DFT results

Q: What does ωB97M-V//r2SCAN+rVV10 give for the reaction O-H* + HfCl4 → O-HfCl3* + HCl at a full inhibitor layer of bis(dimethylamino)dimethylsilane (bound by SiMe2(NMe2)2 + H* → SiC4H12N* + C2H7N; 2.1 per nm²) on amorphous SiO2 film surface with an areal OH density of 4.1/nm² (1.45 nm² of surface per supercell) (remark: not checked against measurements; one patch of a glass that a learned potential made; the slab has a lower form; the top may be a constrained point on the way into the layer)?
A: The transition-state energy (relative to the separated reactants) is -0.77 eV and the shift of the transition-state energy by the inhibitor (inhibited less uninhibited surface, each at its best site) is -0.06 eV.